At the BEEF-vdW on rev-vdW-DF2 geometries level, an ordered monolayer of the phosphonic acid C12H11O3P (R-PO(OH)2 → RPO3H* + ½ H2, R = biphenyl-4-yl) on bare Ag(111) (3.47 molecules per nm², 1 per cell) (remark: this kind of calculation missed its lab check; such changes were mostly too negative) shows a ΔΦ of -0.45 eV.
At the HSE06 level, V_In with 3 added H near the a-HfO2/a-In2O3 interface (3.0 Å deep in a-In2O3, measured from interface 1) (remark: one site in one model; includes a wider rearrangement of the stack; not checked against measurements) shows an EB (bound if positive) relative to 3 separate interstitial H atoms at 4.9 Å in a-In2O3, for EF = E_CBM(a-In2O3) of 0.90 eV.
At the r2SCAN+rVV10 level, the reaction Zn-O + H2 → Zn-H + H-O of one molecule with one Zn-O bond in InGaZnO4 (amorphous) (for one 2.06 Å bond taken as typical, with O (coordinated to 2 Zn and 2 In, at 84°, 115° and 138° to the bond) displaced from the attacked Zn (5-fold coordinated by O)) (remark: a learned potential made the glass) shows a change in zero-point energy on forming the prereaction complex from the gas-phase molecule and the empty glass of 0.17 eV.
At the r2SCAN level, substitutional Re on the Zr site (ReZr) in monoclinic ZrO2 (P2_1/c, No. 14) (in the q = +3 charge state) shows a Zr Bader charge averaged over 5 atoms located 3.5 Å from the center of the defect of 2.67 e, a Bader charge of one Zr atom 3.6 Å from the defect center of 2.67 e, a Bader charge of one O atom 3.7 Å from the defect center of -1.29 e and a Bader charge of one Zr atom 4.0 Å from the defect center of 2.68 e.
At the r2SCAN+rVV10//rev-vdW-DF2 level, an atom of chlorine bound to the Si-terminated (112) face of tetragonal WSi2 already covered with 12.1 extra silicon atoms per square nanometer (1.24 nm² of surface per periodic cell) (remark: the same calculation in rev-vdW-DF2 missed its lab check on clean surfaces; the surface itself rearranges) shows an E_ads (negative if bound) of -3.51 eV and an adsorption energy difference from the bare surface (positive if weaker) of 0.42 eV.
According to transition-state theory on PBEsol, a lone In adatom on stepped Ru(0001) at the B step (triangular microfacet) (remark: the same calculation in r2SCAN+rVV10 missed its lab check on barriers) has a hopping rate per path along the step edge, at its foot, at 25 °C of 5.1e+06 s⁻¹, a hopping rate per path along the step edge, at its foot, at 100 °C of 6.6e+07 s⁻¹, a hopping rate per path along the step edge, at its foot, at 250 °C of 1.2e+09 s⁻¹ and a hopping rate per path along the step edge, at its foot, at 400 °C of 6.1e+09 s⁻¹.
At the PBE0-D3(BJ)/SMD//B3LYP-D4 level, the oxidation of the Ge-Si bond in the SiGe cluster model Ge(GeH3)(SiH3)(OH)-SiH3 by aqueous peracetic acid (3 extra explicit H2O, [etchant] = 1 M, multistep oxidation pathway) (remark: this method missed its lab check; the vibrations don't confirm a saddle) shows a Gibbs energy of activation Δ‡G for TS1 measured from the isolated reactants (formation of the Si-O bond, 25 °C) of 72.0 kJ/mol.
At the harmonic transition-state theory on r2SCAN+rVV10//rev-vdW-DF2 level, the reaction Ni(iPr-amd)2* → Ni(iPr-amd)* + iPr-amd* on Ni/Si-terminated NiSi(111) precovered with 3.9 CH3 per nm² (1.54 nm² cell, iPr-amd: N,N'-diisopropylacetamidinate) (remark: the same calculation in rev-vdW-DF2 missed its lab check on clean surfaces' barriers; an adsorbed state may be short-lived; the surface itself rearranges; the layer rearranges into a higher form than its reference, and a lower one may exist; a lower path may have been missed; may be too fast, as any rise to the separated fragments isn't counted) shows a log10 of the forward rate constant in s⁻¹ at 200 °C of 5.3, a log10 of the forward rate constant in s⁻¹ at 300 °C of 5.8 and a log10 of the forward rate constant in s⁻¹ at 400 °C of 6.0.
According to RPBE on r2SCAN geometries, solute K atoms in OsAl (Pm-3m, No. 221) (rich limits from the elemental reference phases or the onset of spontaneous vacancy formation, neglecting secondary compound phases) (remark: the same calculation in r2SCAN missed its lab check; this route is in doubt) has an activation energy for Os-vacancy-mediated diffusion at equilibrium under Os-rich conditions, referenced to the most stable site of 3.53 eV and an activation energy for Os-vacancy-mediated diffusion at equilibrium under Al-rich conditions, referenced to the most stable site of 2.80 eV.
According to PBE0-D3(BJ)//ωB97X-D3(BJ), the W(CH2)(CH3)5 + CH4 abstraction channel of the gas-phase W(CH3)6 + CH3 reaction (remark: the same calculation in ωB97M-V missed its lab check on transition metals' reaction enthalpies; a species has a lower, rearranged form) has a heat of reaction ΔH at 298 K of -35.2 kJ/mol.
According to TASK on r2SCAN geometries, AlN (P63mc) with Ge on 6.25% of the Al sites (3.0×10²¹ cm⁻³) (periodic array of neutral dopants, at the undoped r2SCAN lattice, no spin-orbit coupling) (remark: not checked against measurements; its carriers are neither clearly free nor bound) has a M_tot per dopant of 0.61 Bohr magnetons, a magnetisation projected onto the Ge atom of 0.21 Bohr magnetons and a spin magnetic moment on the atoms coordinating Ge of 0.26 Bohr magnetons.
At the HSE06 level, a Hf–Hf defect pair (HfY–HfY) in bixbyite Y2O3 (charge -1, spin 1/2, on the Y site with 6 O at a mean 2.28 Å and the Y site with 6 O at a mean 2.28 Å, about C1 symmetry, nucleus: O with 4 Y at 2.23 to 2.27 Å, 4.42 Å from the atom with the most spin) shows a ¹⁷O principal hyperfine coupling constant (smallest in magnitude) of -10.2 MHz, a ¹⁷O A-tensor eigenvalue of intermediate magnitude of -10.5 MHz, a ¹⁷O A-tensor eigenvalue of largest magnitude of -20.0 MHz and a core correction A1c to the ¹⁷O Fermi-contact hyperfine coupling of 2.00 MHz.
At the binary-encounter-Bethe (BEB) theory on Hartree-Fock orbitals with an ωB97M-V threshold level, gaseous S(OH)(OtBu) (name: (tert-butoxo)(hydroxo)sulfur) (remark: not checked against measurements) shows a total electron-impact ionization cross section at 10 eV of 0.270 Å², a total electron-impact ionization cross section at 12 eV of 0.654 Å², a total electron-impact ionization cross section at 15 eV of 1.72 Å², a total electron-impact ionization cross section at 20 eV of 4.98 Å², a total electron-impact ionization cross section at 30 eV of 10.3 Å² and a total electron-impact ionization cross section at 50 eV of 15.2 Å².
According to optB88-vdW//rev-vdW-DF2, the reaction Ta(NH3)(Cp)* → Ta(Cp)* + NH3* on N-terminated ε-TaN(10-11) (remark: the same calculation in rev-vdW-DF2 missed its lab check; the barrier may be far too high, as the path may not begin at the reactant's lowest pose) has an ETS − EIS, with the adsorbed reactant as initial state of 0.62 eV.
According to r2SCAN+rVV10, one Cs atom on free-standing monolayer 1T-PtSe2 with two Se vacancies, one in each face and as close as they can be (at the transition state for passing through) has an energy penalty for distorting the sheet of 3.95 eV.
According to HSE06 ΔSCF on r2SCAN geometries, a Be–Li defect pair (Be_Ga–Li_i) in GaN (charge 0, atom: N with 1 Be at 1.70 Å and 3 Ga at 1.94 to 1.95 Å, 1.7 Å from the defect) (remark: such values missed their lab check) has an EB(N 1s) − EB(N 1s, perfect crystal) of -0.35 eV.
At the PBE0-D3(BJ)/SMD//B3LYP-D4 level, Ga–O scission by HCl(aq) in a cluster model of In, Ga, Zn or Sn oxide such as IGZO or ITO (Ga(OH)2(H2O)–OZn(OH)(H2O)2) (pathway with the new ligand coordinating to the metal first, 3 additional explicit waters, preformed etchant complex at 1 mol/L) (remark: this method missed its lab check; the change with temperature is unreliable; the metal has fewer neighbors than in many solids, so may react far more easily than its film; the metal may hold too few waters; ωB97M-V's barriers on metals are below measured ones; forms with a further bridge, which can be much lower, were left out) shows a log10 of the Eyring rate constant per bond (s⁻¹) at 80 °C and 1 M preassociated etchant of 6.0.
According to r2SCAN+rVV10, AFE Pbca Hf0.5Zr0.5O2 containing substitutional N (3.12% of anion sites) and compensating O vacancies (1.56% of O sites) (polar-phase (111) in-plane lattice, ε∥ = 0%, this phase in its lowest-energy epitaxial orientation, single quasirandom Hf16Zr16O61N2 supercell) (remark: not checked against measurements) has a shortest axis of the pseudocubic unit cell of 5.036 angstrom, a pseudocubic lattice parameter bpc, with apc ≤ bpc ≤ cpc of 5.080 angstrom and a longest pseudocubic lattice constant of 5.240 angstrom.
According to LDA on r2SCAN+rVV10 geometries, a parallel-plate capacitor of wurtzite-type Al0.67Sc0.33N(0001) with both Mo(110) plates grounded (8 cation planes thick, ordered alloy with zigzag chains of the rarer cation, bcc Mo strained to fit the film, single domain, with 1/3 F added for each outermost cation at its top interface, polarized away from the top interface) (remark: not checked against measurements; an interface reacted) has a top-interface CBO shift from the stoichiometric-interface value of 0.02 eV.
According to r2SCAN+rVV10//rev-vdW-DF2, the reaction Ru(CO)2* → Ru(CO)* + CO* on Ru/Si-terminated CsCl-type RuSi(110) precovered with 8.2 SiCl per nm² (0.97 nm² of surface per periodic cell) (remark: the same calculation in rev-vdW-DF2 missed its lab check on clean surfaces' barriers; the layer has a lower arrangement that the search missed; the barrier may be too high, as the path starts above the reactants' lowest state; the surface itself rearranges; the layer rearranges into a higher form than its reference, and a lower one may exist; the search may have missed a lower arrangement of the layer; the layer is metastable; no saddle was found on the path) has a highest energy along the proposed pathway minus the clean-surface value, both relative to the gas phase of 0.75 eV.
At the PBEsol on r2SCAN+rVV10 geometries level, a free-standing (101) slab of tetragonal (P42/nmc) Hf0.5Zr0.5O2 with 6 cation layers (indexed on a 3.6 × 3.6 × 5.2 Å cell, Hf and Zr in alternate planes, 1×2 cell, bare, doped with 2 Y for Hf and 1 O vacancy per 90 Å² cell, dopants in the middle layers) (remark: not checked against measurements; its sign can depend on which middle layer the dopants took) shows a doping-induced change in the vacuum-level step (face with the higher undoped vacuum level minus face with the lower) of 0.05 eV.
According to HSE06, an As–Mg defect pair (AsSi–MgSi) in 4H-SiC (4H polytype, charge 0, spin 1/2, on the quasi-cubic site of Si and the quasi-cubic site of Si, about C1 symmetry, nucleus: Si with 4 C at 1.85 to 1.89 Å, 1.85 Å from the atom with the most spin, the lower in isotropic coupling's size of 2 such) (remark: the isotropic part lacks core polarization) has a smallest-magnitude principal value of the ²⁹Si hyperfine tensor of 29.1 MHz, a ²⁹Si hyperfine parameter A2 (principal values ordered by magnitude) of 29.6 MHz and a silicon-29 hyperfine interaction along the principal axis of strongest coupling of 31.2 MHz.
According to PBEsol, randomly placed interstitial C atoms in CoAl (Pm-3m) (2.8 per 100 lattice sites, begun with parallel moments) has a root-mean-square displacement of atoms from their ideal lattice positions of 0.09 angstrom, an ε₁,max over all cells, relative to the perfect crystal at equal volume, ±2 points of 0.8 %, an average number of Al neighbors per interstitial atom of 4 and an average number of Co neighbors per interstitial atom of 2.
At the PBEsol ΔSCF on HSE06 geometries level, an O atom (bonded to 2 Si at 1.60 to 1.61 Å with an angle of 150°; 2.4 Å from the defect's centre; 6.4 Å into the amorphous SiO2 from the other interface) at an O vacancy (charge 0; 5.9 Å into the amorphous SiO2 from the interface) in a stack of amorphous Al2O3 film on amorphous SiO2 (remark: atoms' shifts narrowly missed their lab check; one small model of the interface; includes this model's interface dipole) shows an O 1s BE shift (reference: mean peak position inside the amorphous Al2O3, defect absent) of 0.44 eV, an initial-state part of ΔEB(O 1s) w.r.t. the mean EB of interior sites in amorphous Al2O3 with the defect absent of 0.04 eV and a screening contribution to the O 1s binding-energy shift with respect to the average inside the a-Al2O3 without the defect of 0.40 eV.
According to rev-vdW-DF2//r2SCAN+rVV10, the reaction C3H8(g) → CH(CH3)2* + H* (dissociative adsorption; CH(CH3)2 goes to the In atom and H to the N atom) at two bonded surface atoms (bare In and bare N) on bare InN(11-20) surface (cell cross-section 1.40 nm² parallel to the surface) (remark: r2SCAN+rVV10 missed its lab check on barriers; the saddle covers only part of the step) has a forward reaction barrier from the adsorbed state of 1.25 eV and a transition state energy with respect to the isolated reactants of 0.88 eV.
According to B2GP-PLYP-D3(BJ)//ωB97X-D3(BJ), the gas-phase dissociative ionization e⁻ + Sn(NMe2) → Sn + NMe2⁺ (rearranged) + 2 e⁻ (remark: not checked against measurements; an atom's spin-orbit lowering may be too small) has a 0 K thermochemical limit for the reaction of 8.34 eV.
According to RPBE, Bi diffusion in bulk Cu (remark: the same calculation in r2SCAN missed its lab check) has a Q = E_f + Em (E_f = 0 if no defect must form) of 1.26 eV.
According to PBEsol ΔSCF on r2SCAN+rVV10 geometries, an F atom (bonded to C; one of 2 alike) of intact adsorbed CF3 on p(2×2)-O/Ir(111) (0.25 ML, fcc hollow) (at a coverage of 0.98/nm²) (remark: not checked against measurements; a bond of the surface opens) has a BE(F 1s) + Φ(adsorbate-free surface) − BE(F 1s, F bonded to H in HF gas) of -1.89 eV.
At the HSE06 level, monoclinic (P21/c) HfO2 with Y on 6.25% of the cation sites and H on 3.12% of the anion sites (stress-free, one quasi-random Hf30Y2O62H2 cell) shows an average low-frequency dielectric constant at constant strain of 16.6, a lowest eigenvalue of the clamped static dielectric tensor of 14.2, an intermediate principal static κ at fixed strain of 17.2 and an ε_max^S (static, largest principal value) of 18.6.
According to ωB97M-V//ωB97X-D3(BJ), an intermediate in the gas-phase ligand metathesis HfI4 + Al(C2H5)3 → Hf(C2H5)I3 + Al(C2H5)2I (singlet spin state, old bonds retained alongside the new) (remark: not checked against measurements) has a relative enthalpy at 298 K (vs. separated reactants) of -83.6 kJ/mol.
According to PBEsol, amorphous Ta54N36O10 (a-Ta54N36O10) (melt-quench model) (remark: a learned potential made the glass) has a smallest distance between two oxygen atoms of 2.23 angstrom, a shortest O–N distance of 2.43 angstrom, a shortest O–Ta distance of 1.90 angstrom, a smallest distance between two nitrogen atoms of 2.45 angstrom, a shortest N–Ta distance of 1.87 angstrom and a smallest distance between two tantalum atoms of 2.57 angstrom.
At the r2SCAN level, a Ga atom (bonded to 5 O; 3.37 Å from the defect) at interstitial H (charge -1; as a hydroxyl; nearest metals Ga at 2.4 Å, Ga at 2.6 Å, Ga at 2.7 Å, Zn at 3.0 Å and Ga at 3.2 Å) in amorphous Ga-Zn oxide (Ga:Zn = 5:1) (remark: such values missed their lab check; a learned potential made the glass; metals trap two of the electrons) shows a ⁷¹Ga QCC (C_Q) of 16.6 MHz and an asymmetry ηQ of the quadrupole coupling tensor of 0.84.